Calculated properties

We ran r²SCAN on a (100) slab of Au3SbBi2 (Cmcm, no. 63) (6.8 Å slab) and found that its work function Φ is 4.22 eV.

We ran PBEsol on a (010) slab of HfScGe4 (Amm2, no. 38) (3.8 Å slab) (remark: doubtful) and found that its work function Φ is 4.47 eV.

When the (001) surface of Rb2TcBr2I4 (C2/m) (12.6 Å film) is calculated with MS-B86bl, the work function Φ is 5.13 eV.

When a (110) slab of Pd3Hf5 (P4/mmm, no. 123) (11.4 Å slab) is calculated with rev-vdW-DF2, the work function Φ is 4.08 eV.

We ran AM05 on a (100) slab of PdHf2Si2 (C2/m, no. 12) (17.9 Å slab) and found that its work function Φ is 3.74 eV.

We ran HSE06 on a (10-10) slab of Zn2CuRu (R-3m, no. 166) (7.7 Å slab) and found that its work function Φ is 4.35 eV.

When a (100)-oriented film of Al2VTi (thickness ≈ 8 Å, indexed as {110} in the underlying tetragonal cell, In substituted for the outermost Al) is calculated with r²SCAN (remark: doubtful), the work function Φ is 4.19 eV.

We ran r²SCAN on a (11-20) slab of Pt6Ba2SiAs (R-3m, no. 166) (10.0 Å slab) and found that its work function Φ is 4.26 eV.

When the (100) surface of WCo2Ni (I4/mmm) (5.4 Å film) is calculated with PBEsol, the work function Φ is 4.87 eV.

We ran r2SCAN+rVV10 on a sheet of NbFe2Te3 (P21/m) (2 layers) and found that its work function Φ is 4.59 eV.

We ran LDA on a (010) slab of MgBaSi (Pnma, no. 62) (7.1 Å slab) and found that its work function Φ is 3.27 eV.

We ran EV93 on a (100)-oriented film of BiAu4Pd4 (thickness: approx. 9 Å, indexing: ordered cell) and found that its work function Φ is 4.06 eV.